| compound | space group | functional | atomic volume [Å3/atom] |
|---|---|---|---|
| CdMnSeTe | Cm | DFT-PBEsol | 29 |